| Crystal | Symmetry | Method | Result |
|---|---|---|---|
| PuRbCsO3 | C2/c, #15 | r2SCAN shifted to the HSE06 gap | refractive index at long wavelengths 1.81; electronic permittivity 3.26; refractive index at 589 nm 1.86; birefringence at long wavelengths 0.151; birefringence at 589 nm 0.205; Abbe number 15 |
| C3H5N5O | P21/c, #14 | r2SCAN+rVV10 shifted to the HSE06 gap | refractive index at long wavelengths 1.74; electronic permittivity 3.04; refractive index at 589 nm 1.78; birefringence at long wavelengths 0.515; birefringence at 589 nm 0.564; Abbe number 30 |
| MgAg2GeS4 | Pmn21, #31 | r2SCAN shifted to the HSE06 gap | refractive index at long wavelengths 2.34; electronic permittivity 5.45; refractive index at 589 nm 2.49; birefringence at long wavelengths 0.084; birefringence at 589 nm 0.073; onset of direct absorption at 1 per μm 2.42 eV |
| CaBi2SnO6 | R3 | r2SCAN shifted to the HSE06 gap | refractive index at long wavelengths 2.20; electronic permittivity 4.86; refractive index at 589 nm 2.29; birefringence at long wavelengths 0.041; birefringence at 589 nm 0.052; Abbe number 20 |
| GdCoTeO6 | P-31c | r2SCAN+U shifted to the HSE06 gap | refractive index at long wavelengths 2.01; electronic permittivity 4.04; refractive index at 589 nm 2.05; birefringence at long wavelengths 0.076; birefringence at 589 nm 0.086; Abbe number 32 |
| WInBiO6 | P-31c, #163 | r2SCAN shifted to the HSE06 gap | refractive index at long wavelengths 2.38; electronic permittivity 5.65; refractive index at 589 nm 2.52; birefringence at long wavelengths 0.040; birefringence at 589 nm 0.022; onset of direct absorption at 1 per μm 3.33 eV |
| URb2S4 | I4/mmm, #139 | r2SCAN+rVV10 shifted to the HSE06 gap | refractive index at long wavelengths 2.57; electronic permittivity 6.60; refractive index at 589 nm 1.93; birefringence at long wavelengths 0.238; birefringence at 589 nm 1.438; onset of direct absorption at 1 per μm 1.50 eV |
| Mg3SeO6 | R-3 | r2SCAN shifted to the HSE06 gap | refractive index at long wavelengths 1.77; electronic permittivity 3.12; refractive index at 589 nm 1.79; birefringence at long wavelengths 0.008; birefringence at 589 nm 0.009; Abbe number 48 |
| MgIrF6 | P312 | r2SCAN shifted to the HSE06 gap | refractive index at long wavelengths 1.65; electronic permittivity 2.72; refractive index at 589 nm 1.70; birefringence at long wavelengths 0.033; birefringence at 589 nm 0.015; onset of direct absorption at 1 per μm 2.18 eV |
| NpTlK2Br6 | P21/c, #14 | r2SCAN+rVV10 shifted to the HSE06 gap | refractive index at long wavelengths 1.78; electronic permittivity 3.17; refractive index at 589 nm 1.81; birefringence at long wavelengths 0.033; birefringence at 589 nm 0.038; Abbe number 31 |
| CaSr2AsN | P4/mmm, #123 | r2SCAN+rVV10 shifted to the HSE06 gap | refractive index at long wavelengths 2.74; electronic permittivity 7.52; refractive index at 589 nm 3.22; birefringence at long wavelengths 0.165; birefringence at 589 nm 0.095; onset of direct absorption at 1 per μm 1.00 eV |
| Bi2Ba3 | P-3m1, #164 | r2SCAN shifted to the HSE06 gap with spin–orbit coupling | refractive index at long wavelengths 3.35; electronic permittivity 11.2; refractive index at 589 nm 3.39; birefringence at long wavelengths 0.080; birefringence at 589 nm 0.084; onset of direct absorption at 1 per μm 0.66 eV |